DFT results

Task: estimate the DFT-HSE06 result for NiPdSi in P$\bar{6}$2m (r2SCAN lattice parameters and atomic positions).
Answer: ballistic conductance per unit area across the (0001) plane 0.468 ×10¹⁵ S/m², ballistic conductance per unit area across the (10$\bar{1}$0) plane 0.351 ×10¹⁵ S/m², ballistic conductance per unit area across the (11$\bar{2}$0) plane 0.360 ×10¹⁵ S/m² and ballistic conductance per unit area across the (10$\bar{1}$1) plane 0.430 ×10¹⁵ S/m²

Task: estimate the r²SCAN on r²SCAN+rVV10 geometries result for a surface W atom (bonded to H and 10 W, and to C of the adsorbate; level with the adsorbate-free surface's top heavy atom; one of 3 alike) beside intact adsorbed (2,4-dimethylpentadienyl)(ethylcyclopentadienyl)ruthenium on clean W(110) (adsorbed at an areal density of 0.88/nm²) (remark: partly dissociated, with a bond stretched by over 18%).
Answer: ground-state Bader charge of W 0.15 e, Bader charge of W with the core hole (hole charge included) -0.44 e and range (max − min) of W 4f7/2 shifts over like atoms in the initial-state approximation 0.09 eV

Task: estimate the r²SCAN+rVV10//rev-vdW-DF2 result for the reaction Ir(cyclo[CH2CHCHCHCHCH])(EtCp)* → Ir(EtCp)* + cyclo[CH2CHCHCHCHCH]* on Ir(211) (remark: this method puts whole depositions too far uphill).
Answer: surface reaction energy ΔE, each adsorbate in its own cell -0.80 eV

Task: estimate the HISS result for nitrogen substituting for oxygen in amorphous indium zinc oxide with In:Zn = 2:1 (O site, d(O–In) = 2.09, 2.22, 2.25 Å and d(O–Zn) = 2.47 Å in the defect-free cell) (remark: a learned potential made the glass; not checked against measurements, and a related check on crystals missed; a single hole may be bound too weakly; one site in one model; includes a lasting rearrangement of the glass).
Answer: U_eff -1.88 eV

Task: estimate the ωB97X-D3(BJ) result for gaseous SiClI3⁻ (doublet, anion of: chlorotriiodosilane).
Answer: minimum Hirshfeld atomic spin population ρ$_s$(I) 0.08 and maximum Hirshfeld net spin (α − β) at any one iodine centre 0.27

Task: estimate the r²SCAN ΔSCF on HSE06 geometries result for an In atom (bonded to 5 O at 2.04 to 2.22 Å; 0.2 Å into the amorphous SiO2 from the interface) in a stack of amorphous InGaZnO$_4$ capped with amorphous SiO$_2$ (model no. 2) (remark: atoms' shifts narrowly missed their lab check; one small model of the interface; includes this model's interface dipole).
Answer: In 3d binding energy shift relative to the average inside the amorphous InGaZnO$_4$ 1.04 eV

Q: What does scalar-relativistic r²SCAN give for the Hf + Pb system (two neutral atoms in free space) (unrestricted formalism, lowest electronic state obtained)?
A: The ⟨S^2⟩ at 0.45 Å separation is 0.00, the ⟨S^2⟩ at 0.5 Å separation is 2.01, the ⟨S^2⟩ at 0.6 Å separation is 2.06, the ⟨S^2⟩ at 0.7 Å separation is 2.02, the ⟨S^2⟩ at 0.8 Å separation is 2.01 and the ⟨S^2⟩ at 0.9 Å separation is 2.01.

Task: estimate the r²SCAN + transition-state theory with a kT/h prefactor result for a Ge dangling bond (backed by two Ge and one O) near the interface of Al2O3 on Ge(001) (0.9 Å into the Ge from interface 1, the upper (001) face of Ge against Al2O3, total charge +1, reaction: Ge-H + H in a bond of the channel → bare Ge + H2) (remark: one path at one site in one model; not checked against measurements).
Answer: log10 of the forward rate constant (s⁻¹) from the ZPE-corrected barrier at 125 °C 2.7 and log10 of the forward rate constant (s⁻¹) from the ZPE-corrected barrier at 400 °C 7.1

Q: What does r²SCAN with semicore states give for an O atom (bonded to 1 In and 2 Ga at 1.80 to 2.50 Å) in amorphous oxide with a metal composition of In:Ga:Zn = 1:4:1 (non-defective cell, melt-quench realization 1) (remark: such values missed their lab check; a learned potential made the glass)?
A: The NQCC C_Q for ¹⁷O is 5.34 MHz.

Task: estimate the transition-state theory on r²SCAN+rVV10 result for the reaction NH2* + Si(nBu)(OH)3 → C4H11O3Si* + NH3 (Si(nBu)(OH)3 = butyltrihydroxysilane) on NH$_2$/NH-terminated amorphous Si$_3$N$_4$ (4.3 NH$_2$/nm², 4.3 NH/nm²) (supercell area 1.16 nm², p$_{gas}$ = 10 Pa) (remark: this method missed its lab check on sticking probabilities; its edge-sharing tetrahedra may be unusually reactive; one patch of a glass that a learned potential made; the slab has a lower form; with estimated vibrations).
Answer: log10 of net reaction events per site per second at 150 °C, disregarding competing reactions -1.1, log10 of net reaction events per site per second at 250 °C, disregarding competing reactions -1.3, log10 of net reaction events per site per second at 350 °C, disregarding competing reactions -1.7 and log10 of net reaction events per site per second at 450 °C, disregarding competing reactions -2.0

Task: estimate the DFT-HSE06 result for a C-for-N substitution neighboring H in an interstitial position in disilicon dinitride oxide in Cmc2$_1$ (charge -1, spin 1/2, about C1 symmetry, nucleus: C with 1 H at 1.76 Å and 3 Si at 1.77 to 1.78 Å, part of the defect, 1.76 Å from the atom with the most spin) (remark: this charge is never the stable one).
Answer: smallest-magnitude principal component of the carbon-13 HFC tensor 24.6 MHz, middle principal component of the carbon-13 HFC tensor (ordered by magnitude) 24.8 MHz, ¹³C hyperfine principal value A$_{zz}$ (largest in magnitude) 122 MHz and core polarisation term of the ¹³C isotropic HFCC -37.1 MHz

Q: What does RPBE//rev-vdW-DF2 give for Ru(cymene)(chd) adsorbed on Ru(0001) precovered with 3.8 NH per nm² (1.59 nm² cell, chd: 1,3-cyclohexadiene, cymene: p-cymene) (remark: the same calculation in rev-vdW-DF2 missed its lab check on clean surfaces; it binds differently on the clean surface)?
A: The ΔE$_{ads}$ relative to the clean surface (positive = weaker adsorption) is -0.57 eV.

Q: What does HSE06 on r²SCAN geometries give for an In atom (bonded to 6 O; 3.94 Å from the defect) at an O vacancy (charge 0; the missing O was bonded to 2 Ga and 1 Zn; nearest metals Ga at 1.6 Å, Zn at 1.6 Å, Ga at 1.7 Å, Zn at 3.1 Å and In at 3.3 Å) in amorphous InGaZnO4 (remark: such values missed their lab check, which had only other elements; a learned potential made the glass)?
A: The indium-115 quadrupolar coupling C_Q is -223 MHz.

Q: What does r²SCAN + transition-state theory with r²SCAN vibrations give for lanthanum disilicide in I4$_1$/amd (Si-rich by 0.2 at.%) (remark: this method missed its lab check on diffusion in compounds; leaves out a mechanism that could be faster; a lower path may exist)?
A: The activation energy for net-transport (non-tracer) diffusion of La in the basal plane at 300 °C is 2.97 eV, the common logarithm of the basal-plane net-transport diffusivity (not the tracer value) of lanthanum in cm²/s at 100 °C is -42.4, the common logarithm of the basal-plane net-transport diffusivity (not the tracer value) of lanthanum in cm²/s at 300 °C is -28.3, the common logarithm of the basal-plane net-transport diffusivity (not the tracer value) of lanthanum in cm²/s at 400 °C is -24.5, the D$_0$ of La for net transport (not tracer), ⟂ c is 0.006 cm²/s and the activation volume for net-transport (non-tracer) diffusion of La in the basal plane is 1.51 atomic volumes.

Task: estimate the rev-vdW-DF2 result for WO adsorbed on Si-terminated tetragonal WSi2(112).
Answer: smallest bond length between W of the adsorbate and Si of the surface 2.52 Å, minimum W-W bond length between adsorbate and surface 3.28 Å and W–O bond length in the adsorbate 1.73 Å

Task: estimate the RPBE + dilute-defect thermodynamics result for Hf on the Al site in Al$_3$Hf in I4/mmm (Al site (2b) in the TiAl3-type structure) (remark: not checked against measurements).
Answer: low-temperature effective formation energy at exact stoichiometry 0.98 eV

Q: What does r²SCAN on r²SCAN+rVV10 geometries give for a surface O atom (bonded to H and 2 Al, and to Al of the adsorbate; level with the adsorbate-free surface's top heavy atom; one of 2 alike) beside the adsorbed product of the step O-H* + AlMe2Cl → O-AlMeCl* + CH4 on hydroxylated α-Al2O3(0001), with 15.3 bridging OH per nm² (coverage 0.73 per nm²) (remark: the product may have lower forms)?
A: The ground-state Bader charge of O is -1.49 e, the Bader charge of O with the core hole (hole charge included) is -0.98 e and the range (max − min) of O 1s shifts over like atoms in the initial-state approximation is 0.14 eV.

Task: estimate the DFT-r2SCAN result for a Cu-for-Si substitution in 3C-silicon carbide in F$\bar{4}$3m (lowest formation energy configuration for each q) (remark: the spin is unsure; not checked against measurements).
Answer: lowest principal value of the defect elastic dipole, q = -1, Fermi energy at the valence-band maximum (expansion positive) 2.5 eV, intermediate principal value of the elastic dipole tensor (positive = expansive) for charge state -1, Fermi level at the VBM 2.8 eV and P$_1$ in the -1 charge state for E$_F$ = E$_v$ (elastic dipole principal values ordered P$_1$ ≥ P$_2$ ≥ P$_3$, positive for dilatation of the crystal) 9.9 eV

Q: What does DFT-HSE06 give for Ru_W–V_Se complex in free-standing monolayer 2H-WSe$_2$ (remark: such sites, shapes and spins missed their lab check)?
A: The net spin magnetic moment (q = +1) is 1 μB, the shortest Ru–Se interatomic distance at charge +1 is 2.44 Å, the Bader charge of Ru for the defect in charge state +1 is 0.14 e, the net spin magnetic moment (q = 0) is 0.0 μB, the shortest Ru–Se interatomic distance at charge 0 is 2.43 Å and the Bader charge of Ru for the defect in charge state 0 is 0.17 e.

Q: What does transition-state theory on ωB97M-V//PBE0-D3(BJ) give for the gas-phase reaction SbH2(OiPr) → SbH2(OH) + propene (remark: not checked against measurements)?
A: The log10 of the high-pressure-limit unimolecular rate constant k∞ in s⁻¹ at 200 °C is -14.1, the log10 of the high-pressure-limit unimolecular rate constant k∞ in s⁻¹ at 300 °C is -9.2 and the log10 of the high-pressure-limit unimolecular rate constant k∞ in s⁻¹ at 400 °C is -5.8.

Q: What does rev-vdW-DF2 give for an adlayer of atomic Ti on Si/Ti-terminated C54-TiSi2(131) (axes a < b < c) (1.11 nm² cell) (remark: the program warned about an electronic state)?
A: The work function for an areal density of 16.3 adsorbates per nm² is 3.88 eV and the mean atoms-in-molecules (Bader) net charge per adsorbate at 16.3 per square nanometre is 0.21 e.

Task: estimate the PBEsol ΔSCF on HSE06 geometries result for a Hf atom (bonded to 7 O at 2.05 to 2.37 Å; 2.9 Å from the defect's centre; 3.1 Å into the amorphous HfO2 from the interface) at an O vacancy (charge +1; spin moment 1 μB; 1.7 Å into the amorphous HfO2 from the interface) in a stack of amorphous HfO2 on amorphous Al2O3 (remark: atoms' shifts narrowly missed their lab check; one small model of the interface; the mean of any spin-split line; includes a wider rearrangement of the stack; the carrier is trapped on other atoms nearby; includes a move of the unpaired electrons, which photoemission may not show; the frozen core made Hf's shifts 21% too large in test molecules).
Answer: ΔE$_B$(Hf 4f) referenced to the average line position inside the a-HfO$_2$ layer without the defect 0.19 eV

Q: What does r²SCAN ΔSCF on r²SCAN+rVV10 geometries give for a C atom (in a molecule with no bond to the surface; bonded to 2 C and Si) of intact adsorbed SiPh(OMe)3 on amorphous SiO2 with 4.1 OH per nm² (coverage 0.69 per nm²) (remark: not checked against measurements; one small patch, and a learned potential made the glass; the surface is metastable, as it has a lower form)?
A: The core-level C 1s binding-energy shift (relative to C bonded to 2 C and Si in gaseous SiPh(OMe)3) is -0.18 eV, the initial-state part of the C 1s shift (relative to C bonded to 2 C and Si in gaseous SiPh(OMe)3) is 0.53 eV and the final-state (screening) part of the C 1s shift (relative to C bonded to 2 C and Si in gaseous SiPh(OMe)3) is -0.71 eV.

Q: What does r²SCAN + SOC give for Ni$_2$GeP in Pbcm (crystal structure from r²SCAN, lattice constants ordered c < b < a)?
A: The Fermi velocity averaged over the Fermi surface is 6.19 ×10⁵ m/s.